Calculated properties

Si dangling bond (backed by one Ge, one O and one Si) with Sb in place of the Si near the interface of HfO2/SiO2 on Si0.75Ge0.25(001) strained to Si, 0.6 Å inside Si0.75Ge0.25 from interface 1, the top Si0.75Ge0.25 (001) surface capped by SiO2
functional: TASK
remark: one site in one model; shallow levels aren't counted
stable charge across the gap of Si0.75Ge0.25: 0.00 e